Task: estimate the HSE06 under pressure (with r²SCAN's cells and pressures) result for Rb2K4CdP2Te (R-3m).
Answer: HSE06 volume deformation potential of the minimum direct band gap -2.79 eV

Task: estimate the HSE06 under pressure (with r²SCAN+rVV10's cells and pressures) result for Br6Cs2ErTl (P2_1/c, monoclinic) (remark: 4f levels left out).
Answer: HSE06 volume deformation potential of the minimum direct band gap 2.98 eV

Task: estimate the HSE06 under pressure (with r²SCAN's cells and pressures) result for Rh2O3 (Immm).
Answer: HSE06 volume deformation potential of the minimum direct band gap -4.85 eV

Task: estimate the HSE06 under pressure (with r²SCAN's cells and pressures) result for Rh2S3 (R-3c, rhombohedral).
Answer: HSE06 volume deformation potential of the minimum direct band gap 0.26 eV